Calculated properties

crystal & symmetry & case & functional & remark & result \\
\hline
free-standing (11-20) film of 8 cation layers cut from hexagonal (P-3m1) La2O3 & - & H2O adsorbed on both surfaces at 4 per 41 Å² each, indexed to lattice parameters 3.9, 3.9 and 6.1 Å & PBEsol on r²SCAN+rVV10 geometries & not checked against measurements & energy relative to bulk hexagonal (P-3m1) phase and free H2O at 0 K -268.6 meV per cation \\
the reaction Ru(hfac)2(CO)2* → Ru(CF3C(O)CC(CF3)O)(hfac)(CO)2* + H* on Ru(0001) precovered with 13.2 Al per nm² & - & 1.59 nm² cell, hfac: hexafluoroacetylacetonate & r²SCAN+rVV10//rev-vdW-DF2 & the same calculation in rev-vdW-DF2 missed its lab check on clean surfaces' barriers; the barrier may be too high, as the path starts above the reactants' lowest state; the surface itself rearranges; the layer rearranges into a higher form than its reference, and a lower one may exist; the search may have missed a lower arrangement of the layer & saddle-point energy with respect to the gaseous reactant -1.60 eV \\
molybdenum hemicarbide & Pbcn & Ti_Mo center, rich limits from the elemental reference phases or the onset of spontaneous vacancy formation, neglecting secondary compound phases & r²SCAN & not checked against measurements & dissolution energy of Ti from bulk Ti (Mo-rich) -1.52 eV; dissolution energy of Ti from bulk Ti (C-rich) -1.78 eV \\
indium gallium zinc oxide & P2/m & Sn_Ga–Li_Zn complex, Ga and Zn ordered in rows, charge +1, spin 1/2, about C1 symmetry, nucleus: In with 6 O at 2.15 to 2.24 Å, 4.61 Å from the atom with the most spin & r²SCAN on HSE06 geometries & - & ¹¹⁵In nuclear quadrupole coupling constant 189 MHz; local spin population from Voronoi analysis -0.001 electrons \\
2H-phase MoS2 (P63/mmc) with 4.17% Fe-for-Mo substitution (dopant concentration 7.7×10²⁰ cm⁻³) & - & bulk layered material, dopants in the neutral charge state, periodically repeated, pristine-host r2SCAN+rVV10 cell, C2v (mm2) point symmetry at the dopant site, without SOC & LAK on r²SCAN+rVV10 geometries & not checked against measurements; another form is close in energy, and other methods may prefer it & doping-induced valence-band-edge shift ΔEv for the lowest split component (majority spin) -0.460 eV; share of the majority-spin VBM spectral weight carried by the lowest split level 16 %; doping-induced shift of the second-lowest level of the split valence band edge (majority spin) 0.005 eV; host VBM character of the second-lowest VBM-derived majority-spin level 72 %; doping-induced shift of the third-lowest split valence-band-edge level (majority spin) 0.412 eV; spectral weight of the third-lowest level into which the valence band edge splits, majority spin 8 % \\
cobalt metal & Fm-3m & Ag solute atom at the (111) surface, stepped (332) slab, no reconstruction, step type: B (close-packed, triangular microfacet), terrace width: 11.3 Å, coverage: 1 Ag per 7.3 Å of step, adatom site: terrace hcp & r²SCAN+rVV10 on rescaled PBEsol geometries & - & Ag site moment, m(Ag) 0.0 μ_B \\
In-Ga-Zn oxide (amorphous, 1:3:2 metal atomic ratio) & - & O atom (bonded to 2 Ga and 1 Zn; 3.26 Å from the defect) at interstitial H (charge -1; as H on metal; nearest metals Zn at 1.7 Å, Zn at 1.7 Å, Ga at 2.6 Å, Ga at 3.0 Å and Zn at 3.6 Å) & LAK on r²SCAN geometries & such values missed their lab check; a learned potential made the glass; usually not the lowest form at this charge & ¹⁷O quadrupole coupling C_Q (eQV_zz/h) -3.61 MHz \\
the gas-phase oxidative addition RhH(CO)3 + N2H4 → RhH(NH2)2(CO)3 & - & - & PBE0-D3(BJ)//ωB97X-D3(BJ) & the same calculation in ωB97M-V missed its lab check on transition metals' reaction enthalpies & ΔrH(298 K) 9.2 kJ mol⁻¹ \\
Si3H8* + I* → SiH3SiH2SiH2* + HI* on Si-terminated Mo3Si(110) with an I precoverage of 5.9 per nm² & - & cell cross-section 1.35 nm^2 & harmonic transition-state theory on r²SCAN+rVV10//rev-vdW-DF2 & the same calculation in rev-vdW-DF2 missed its lab check on clean surfaces' barriers; it may split as it lands; the layer rearranges into a higher form than its reference, and a lower one may exist & lg(kf/s⁻¹) at 200 °C, site-normalised, unit coverages -10.6; lg(kf/s⁻¹) at 300 °C, site-normalised, unit coverages -6.9; lg(kf/s⁻¹) at 400 °C, site-normalised, unit coverages -4.2 \\
a single Au adatom at a B step (with a triangular microfacet) of Rh(111) & - & - & r²SCAN+rVV10 & this method missed its lab check on barriers; the slab's magnetism may be an artefact & activation energy for adatom hopping on the upper terrace 0.136 eV; diffusion barrier for hopping along the lower step edge 0.546 eV; downhill hopping barrier across the step, from the upper edge 0.434 eV; Ehrlich–Schwöbel barrier via hopping (saddle-point energy at the step minus that on the terrace) 0.307 eV; energy barrier for an adatom at the upper step edge to descend by exchange with a step-edge atom 0.685 eV; Ehrlich–Schwoebel barrier for exchange (step-descent saddle energy minus terrace saddle energy) 0.558 eV \\
clean Al(111) surface & - & surface Al atom (bonded to 6 Al, and to Cl and Ti of the adsorbate; 0.3 Å above the adsorbate-free surface's top heavy atom) beside the adsorbed product of the step TiCl4 → TiCl3* + Cl*, areal coverage of 0.91 per square nanometer & r²SCAN+rVV10 & the product may have lower forms & smallest bond length d(Al–Al) 2.80 Å; Al-Al bond length (max) 2.86 Å; distance from surface Al to the bonded Cl atom of the adsorbate 2.50 Å; distance from surface Al to the bonded Ti atom of the adsorbate 3.09 Å \\
ferroelectric orthorhombic hafnium dioxide & - & Sr_Hf–N_O complex, charge 0, spin 1/2, on the O site with 3 Hf at a mean 2.10 Å, about C1 symmetry, nucleus: O with 3 Hf at 2.06 to 2.15 Å, 2.65 Å from the atom with the most spin & HSE06 & the electron may be partly the host's own & principal component of A(¹⁷O) with the smallest absolute value -6.78 MHz; ¹⁷O A-tensor eigenvalue of intermediate magnitude -6.93 MHz; largest-magnitude principal value of the ¹⁷O hyperfine tensor -23.3 MHz; core-polarisation term of the isotropic ¹⁷O HFCC 4.20 MHz \\
monoclinic ZrO2 & P21/c & Pt on Zr's site, net spin 1 μB at charge -1 and 0 μB at charge -2, in a metastable form at charge -1 & r²SCAN & one charge is never the lowest (negative U); the carrier changes its orbital on the way; the host also self-traps holes; such barriers missed their lab check, and real ones can be far lower & non-radiative hole-capture barrier by Marcus theory, starting from charge state -2 0.13 eV \\
pristine AlN(10-10) & - & surface Al atom (bonded to 3 N, and to N of the adsorbate; 0.1 Å above the adsorbate-free surface's top heavy atom; one of 2 alike) beside intact adsorbed Hf(NMe2)4, areal coverage of 0.59 per square nanometer & HSE06 ΔSCF on r²SCAN+rVV10 geometries & its lab check passed, but had no case like this; partly dissociated, with a bond stretched by over 18% & XPS chemical shift of Al 2p3/2 from the substrate component -0.12 eV \\
pair of neutral Re and Os atoms in vacuum & - & lowest electronic state found, unrestricted calculation & scalar-relativistic r²SCAN & - & net number of unpaired electrons at 1 Å 3; net number of unpaired electrons at 1.1 Å 3; net number of unpaired electrons at 1.2 Å 3; net number of unpaired electrons at 1.3 Å 3; net number of unpaired electrons at 1.4 Å 3; net number of unpaired electrons at 1.5 Å 3 \\
FeCl2(10-14) surface & - & reaction Fe(CH3CN)* + CH3CN(g) → Fe(CH3CN)2* at a top Fe atom (originally bonded to 5 Cl), 1.50 nm^2 surface supercell & r²SCAN+rVV10 & not checked against measurements & ΔE_rxn for the ligand-uptake step -0.54 eV \\
Ge-Ge bond of the germanium cluster model GeH(GeH3)2-GeH3 undergoing oxidation by H2O2 plus NH3 in aqueous solution & - & 1 mol dm⁻³ preassociated etchant, 3 further water molecules treated explicitly, oxidation in one elementary step & r²SCAN-D4/SMD//B3LYP-D4 & this method missed its lab check & ΔG(separated reactants → reactant complex) at 25 °C 22.2 kJ mol⁻¹; free-energy barrier relative to infinitely separated reactants, 2 Ge-O bonds form, Ge-Ge breaks, O-O breaks, 25 °C 102.4 kJ mol⁻¹; Gibbs free energy change from the separated reactants to the product complex at 25 °C -308.4 kJ mol⁻¹ \\
silicon(IV) oxide & P41212 & cleavage fracture on (001) planes, α-cristobalite structure, cut between atomic planes 0.79 Å apart, with O outermost on both sides & r²SCAN & on a k-mesh that may miss the band edges & calculated band gap at a rigid opening of 0.15 Å 6.26 eV; calculated band gap at a rigid opening of 0.3 Å 6.00 eV; calculated band gap at a rigid opening of 0.45 Å 5.57 eV; calculated band gap at a rigid opening of 0.6 Å 5.02 eV; calculated band gap at a rigid opening of 0.8 Å 4.26 eV; calculated band gap at a rigid opening of 1.05 Å 3.44 eV \\
bixbyite In2O3 & Ia-3 & Al on In's site next to Mo on In's site, charge +1, spin 1, on the In site with 6 O at a mean 2.18 Å and the In site with 6 O at a mean 2.19 Å, about C1 symmetry, nucleus: In with 6 O at 2.13 to 2.28 Å, 3.31 Å from the atom with the most spin & HSE06 & the isotropic part lacks core polarization & A(¹¹⁵In) principal value (smallest in magnitude) 86.3 MHz; intermediate-magnitude principal value of the ¹¹⁵In hyperfine tensor 86.6 MHz; largest-magnitude principal component of the indium-115 hyperfine interaction 89.8 MHz \\
sapphire (aluminium oxide) & - & La_Al–Ga_Al complex, lowest-energy configuration for each charge state & HSE06 & its two charges lie on unlike sites or axes; it may have changed its form; not checked against measurements & Fermi level above EV at which the stable charge state changes between 0 and -2, with -2% biaxial strain in the (001) plane 7.497 eV \\
gas-phase dissociative ionization e⁻ + CoCp(CO)(CNMe) → CoCp(CNMe) + CO⁺ + 2 e⁻ & - & CNMe: methyl isocyanide & ωB97M-V//ωB97X-D3(BJ) & not checked against measurements & thermochemical threshold at 0 K 15.27 eV \\
shorted FeCAP made of (001)-oriented Pca21 Hf0.5Zr0.5O2 and W(110) electrodes & - & 8 cation planes thick, ordered alloy, bcc W strained to fit the film, single domain, polarization counted from cubic fluorite, with Ga in place of all the outermost cations and 1/2 O removed for each outermost cation at its top interface, polarized away from the top interface, planes counted from the interface that the polarization points away from & r²SCAN+rVV10 & not checked against measurements; an interface reacted & DOS at the Fermi level in cation layer 1 0.056 per eV per cation; DOS at the Fermi level in cation layer 2 0.0063 per eV per cation; DOS at the Fermi level in cation layer 3 0.00052 per eV per cation; DOS at the Fermi level in cation layer 4 4e-05 per eV per cation; DOS at the Fermi level in cation layer 5 5.4e-05 per eV per cation; DOS at the Fermi level in cation layer 6 0.00067 per eV per cation \\
splitting of surface-bound CH3C(O)2CHC(CH3)O into surface-bound acac and one O adatom on the (100) face of iridium & - & acac: acetylacetonate & r²SCAN+rVV10//rev-vdW-DF2 & not checked against measurements & ΔE of reaction with adsorbates at infinite separation -0.30 eV \\
solid Ga2(C6H14NO)2(Me)4 (C6H14NO has SMILES CC(C)N([O-])C(C)C) & - & hypothetical molecular crystal isostructural with the Al analogue, space group P-1, 1 f.u. per primitive cell & rev-vdW-DF2 & this method missed its lab check on differences between like compounds; melting and decomposition are ignored; this method overstates metal-organics' vapor pressures, on average over tenfold; this functional's sublimation energies depend on the pseudopotentials & log10(p_vap/Pa) at 25 °C -4.1; log10(p_vap/Pa) at 100 °C 0.4; log10(p_vap/Pa) at 150 °C 2.5; log10(p_vap/Pa) at 200 °C 4.1; equilibrium sublimation temperature at p = 1 Torr 414 K \\
Ge vacancy near the SiO2/strained Si0.5Ge0.5(001) interface (in-plane lattice parameter of Si) & - & 6.2 Å deep in Si0.5Ge0.5 from interface 2, site coordinated by 2 Ge and 2 Si & HISS & one site in one model; a nearby site is lower; a lower state of another sort isn't counted; not converged with the cell's size; the same calculation in HSE06 missed its lab check & spacing of the (q/q−1) and (q+1/q) charge transition levels, U_eff = ε(q/q−1) − ε(q+1/q), at q = -2 0.83 eV \\
clean W(110) surface & - & Cl atom (bonded to Si, and to W of the surface; one of 2 alike) of intact adsorbed Si(nPr)Cl3, areal coverage of 0.88 per square nanometer & r²SCAN+rVV10 & at best metastable, as a reacted form is lower & interatomic distance between bonded Cl and Si atoms 2.08 Å; Cl–W(surf) bond length 2.75 Å; vertical distance above the highest heavy atom of the adsorbate-free surface 2.8 Å \\
amorphous Ga-Zn-O with Ga:Zn = 1:1 & - & Ga atom (with a share of the trapped electrons; neighbours O at 1.89, 1.89 and 1.90 Å; nearest metal Zn at 2.51 Å; 3.22 Å from the defect) at interstitial H (charge -1; as a hydroxyl; nearest metals Zn at 2.5 Å, Ga at 2.5 Å, Zn at 2.5 Å, Ga at 2.6 Å and Ga at 3.0 Å) & r²SCAN & such values missed their lab check; a learned potential made the glass; metals trap two of the electrons; includes a lasting rearrangement of the glass & C_Q (e²qQ/h) of ⁷¹Ga -12.6 MHz; ηQ 0.48 \\
a single Zr adatom at an A step (with a square microfacet) of Os(0001) & - & - & r²SCAN+rVV10 & this method missed its lab check on metal adatoms & adsorption energy at the step foot, relative to the free atom (negative = bound) -8.498 eV \\
4H-carborundum & P63mc & pair made of the carbon self-interstitial and a vanadium dopant on a silicon site, 4H polytype, charge 0, spin 1/2, on the quasi-cubic site of Si, about Cs symmetry, nucleus: Si with 4 C at 1.86 to 1.90 Å, 2.96 Å from the atom with the most spin, mean of 2 alike & DD-PBE0 on HSE06 geometries & the isotropic part lacks core polarization & ²⁹Si isotropic hf coupling (Axx + Ayy + Azz)/3 -30.5 MHz; silicon-29 dipolar hyperfine coupling constant (A∥ − A_iso)/2 -2.10 MHz \\
protonolysis reaction Pt(OH)F5(g) + H2O(g) → Pt(OH)2F4(g) + HF(g) & - & - & PBE0-D3(BJ)//ωB97X-D3(BJ) & the same calculation in ωB97M-V missed its lab check on activation energies; strong spin-orbit coupling is left out & enthalpy change from the isolated reactants to the transition state of step 2 of 2 on the S = 1 surface at 298 K 51.9 kJ mol⁻¹ \\
amorphous hydrogenated silicon carbide (a-SiC:H) containing 42 at.% hydrogen (Si40C44H60 model) & - & reaction Si-C + HBr → Si-Br + H-C of one molecule with one Si-C bond, one 1.88-Å bond chosen as typical, the Si under attack bonded to 4 C, the departing C to 2 H and 2 Si at 107°, 108° and 111° to that bond, in the reacted structure & r²SCAN+rVV10 & the glass is a bond-switching model & internuclear distance r between the attacked silicon and the leaving carbon 3.45 Å; Si(attacked)–Br(molecule) distance 2.27 Å; interatomic distance between the reacting molecule's Br and the migrating H 2.73 Å; C(leaving)–H(transferred) distance 1.08 Å \\
short-circuited TaN(111)/Hf0.5Zr0.5O2(001)/TaN(111) capacitor with a polar Pca2_1 film and Ta-terminated electrodes & - & 8 cation planes thick, ordered alloy, rock-salt TaN strained to fit the film, abrupt single-domain model, polarization counted from cubic fluorite, with 1 O added for each outermost cation at its top interface, polarized away from the top interface & PBEsol with a finer k-mesh on r²SCAN+rVV10 geometries & not checked against measurements; an electrode reconstructed in the reference capacitor; includes any change in the interface's reconstruction & relative formation energy ΔEf (stoichiometric interface as zero, O2 reservoir at 0 K, uncorrected) -4.78 eV per O added \\